Q: What does LAK + Boltzmann transport with a constant mean free path give for SrPtIn$_4$ (Cmcm) (crystal structure from r2SCAN, cell edges a, c, b in order of increasing length) (remark: the same calculation in r2SCAN missed its lab check; a component's sign depends on the scattering that is assumed)?
A: The low-field ordinary Hall constant at 295 K for a field applied along the a direction (positive if hole-like) is 0.132 ×10⁻¹⁰ m³/C, the normal Hall coefficient at 295 K (low field along b, negative for n-type conduction) is 0.603 ×10⁻¹⁰ m³/C, the normal Hall coefficient at 295 K in a weak magnetic field parallel to c (negative for n-type conduction) is 2.49 ×10⁻¹⁰ m³/C and the direction-averaged ordinary low-field Hall coefficient R$_H$ at 295 K (negative for electrons) is 1.07 ×10⁻¹⁰ m³/C.

Q: What does ωB97M-V//ωB97X-D3(BJ) give for gaseous SiF3Br (name: bromotrifluorosilane)?
A: The adiabatic IP is 11.46 eV.